DFT results

When HgBeS2 (I-42d) is calculated with perturbation theory (r²SCAN), the clamped-ion permittivity ε∞ used for AMSET transport calculations is 6.7.

We ran perturbation theory (r²SCAN) on Mg4GeSi (R-3m) (temperature: 300, bands: hse06, carriers: holes, doping: 19) and found that its clamped-ion permittivity ε∞ used for AMSET transport calculations is 12.8.

When La6UO12 (R-3) is calculated with perturbation theory (r²SCAN), the clamped-ion permittivity ε∞ used for AMSET transport calculations is 4.3.

We ran perturbation theory (r²SCAN) on beta-NaSn and found that its clamped-ion permittivity ε∞ used for AMSET transport calculations is 19.3.

We ran perturbation theory (r²SCAN) on Ca3Al2P4 (C2/c) and found that its clamped-ion permittivity ε∞ used for AMSET transport calculations is 7.7.

When Zn2GaO2N (Cmc21) is calculated with perturbation theory (r²SCAN), the clamped-ion permittivity ε∞ used for AMSET transport calculations is 4.7.

When α-ScO(OH) is calculated with perturbation theory (r²SCAN), the clamped-ion permittivity ε∞ used for AMSET transport calculations is 3.7.

We ran perturbation theory (r²SCAN) on wurtzite CdSe and found that its clamped-ion permittivity ε∞ used for AMSET transport calculations is 6.4.

When GeTe2 (I-42d) is calculated with perturbation theory (r²SCAN), the clamped-ion permittivity ε∞ used for AMSET transport calculations is 10.9.

We ran perturbation theory (r²SCAN) on HgZn3Te4 (Pmn21) and found that its clamped-ion permittivity ε∞ used for AMSET transport calculations is 8.6.

When MgZn2S3 (Cmc21) is calculated with perturbation theory (r²SCAN), the clamped-ion permittivity ε∞ used for AMSET transport calculations is 4.8.

When AgBi2Se3Cl (C2/m) (temperature: 900, bands: hse06, carriers: electrons, doping: 19) is calculated with perturbation theory (r²SCAN), the clamped-ion permittivity ε∞ used for AMSET transport calculations is 12.0.

When Ba5In4Te4S7 (Imm2) is calculated with perturbation theory (r²SCAN), the clamped-ion permittivity ε∞ used for AMSET transport calculations is 5.8.

We ran perturbation theory (r²SCAN) on KAgZrTe3 (P21/m) and found that its clamped-ion permittivity ε∞ used for AMSET transport calculations is 9.8.

We ran perturbation theory (r²SCAN) on GaAlAsP (R3m) and found that its clamped-ion permittivity ε∞ used for AMSET transport calculations is 9.0.

When Zn2SiS4 (I-42m) is calculated with perturbation theory (r²SCAN), the clamped-ion permittivity ε∞ used for AMSET transport calculations is 5.1.

When BaIn2Sb4 (Pnma) is calculated with perturbation theory (r²SCAN), the clamped-ion permittivity ε∞ used for AMSET transport calculations is 20.2.

When RhTe6Br3 (R-3c) is calculated with perturbation theory (r²SCAN), the clamped-ion permittivity ε∞ used for AMSET transport calculations is 10.0.

We ran perturbation theory (r²SCAN) on Cd3ZnS4 (P-43m) and found that its clamped-ion permittivity ε∞ used for AMSET transport calculations is 5.5.

When BiTaO4 (Pnna) (temperature: 600, bands: hse06, carriers: electrons, doping: 19) is calculated with perturbation theory (r²SCAN), the clamped-ion permittivity ε∞ used for AMSET transport calculations is 5.4.

When In2Te2Se (Cc) is calculated with perturbation theory (r²SCAN), the clamped-ion permittivity ε∞ used for AMSET transport calculations is 8.1.

When In3GaO6 (R3) (temperature: 900, bands: hse06, carriers: electrons, doping: 19) is calculated with perturbation theory (r²SCAN), the clamped-ion permittivity ε∞ used for AMSET transport calculations is 4.4.

When SrLa2O4 (Fd-3m) is calculated with perturbation theory (r²SCAN), the clamped-ion permittivity ε∞ used for AMSET transport calculations is 3.6.

We ran perturbation theory (r²SCAN+U) on 2H-BaNiO3 and found that its clamped-ion permittivity ε∞ used for AMSET transport calculations is 5.5.

When CaSn2O3 (Pnma) is calculated with perturbation theory (r²SCAN), the clamped-ion permittivity ε∞ used for AMSET transport calculations is 6.1.

We ran perturbation theory (r²SCAN) on WSeS (P-3m1) and found that its clamped-ion permittivity ε∞ used for AMSET transport calculations is 11.2.

When Na2GeO3 (Cmc21) is calculated with perturbation theory (r²SCAN), the clamped-ion permittivity ε∞ used for AMSET transport calculations is 2.6.

We ran perturbation theory (r²SCAN) on CaPb3Te4 (R-3m) (temperature: 600, bands: hse06, carriers: holes, doping: 19) and found that its clamped-ion permittivity ε∞ used for AMSET transport calculations is 14.3.

When Na6WP4 (P63mc) is calculated with perturbation theory (r²SCAN), the clamped-ion permittivity ε∞ used for AMSET transport calculations is 5.7.

We ran perturbation theory (r²SCAN) on Rb2Te3 (Pnma) and found that its clamped-ion permittivity ε∞ used for AMSET transport calculations is 7.6.

When MgAl2GeN4 (Pmn21) (temperature: 300, bands: hse06, carriers: holes, doping: 19) is calculated with perturbation theory (r²SCAN), the clamped-ion permittivity ε∞ used for AMSET transport calculations is 4.4.

When Zn3Al2Te6 (C2) (temperature: 900, bands: hse06, carriers: electrons, doping: 19) is calculated with perturbation theory (r²SCAN), the clamped-ion permittivity ε∞ used for AMSET transport calculations is 7.6.